{"compound": "Ga3PAs2", "space_group": "P6_3mc", "system": "(10-10) facet, film 6.8 angstroms in thickness", "method": "r²SCAN+D3(BJ)", "remark": "doubtful: it includes the strain energy of another functional's geometry", "surface formation energy [J m⁻²]": 0.8}
{"compound": "alpha-gold monoselenide", "system": "P_Se (site 1 of 2), 1/12 substitution", "method": "rVV10", "energy of substitution [eV]": 0.7}
{"compound": "Cd2HgS2Te", "space_group": "P3m1", "system": "(11-20) facet, film 4.3 angstroms in thickness", "method": "PBE", "E_vac − E_CBM [eV]": 3.5}
{"compound": "CdInAlO4", "space_group": "R3m", "system": "(11-20) surface, 8.4 Å film", "method": "PBE", "surface formation energy [J m⁻²]": 0.8}